rVV10 predicts that trigonal titanium tungsten oxide TiW2O8 (space group #164) has an electron effective mass of 0.90 m_e.
DFT-PBEsol gives orthorhombic AuPt intermetallic (space group #59) (remark: without LO-TO splitting) a maximum zone-center phonon frequency (no LO-TO splitting) of 173 cm⁻¹.
optB88-vdW predicts that trigonal Cu2Ga3 intermetallic (space group #164) (remark: without LO-TO splitting) has a maximum zone-center phonon frequency (no LO-TO splitting) of 217 cm⁻¹.
PET-OMAD-S (machine-learned potential) predicts that cubic CuSnBi intermetallic (space group #216) (at 3 GPa) has a cell volume per atom of 22.7 Å³/atom.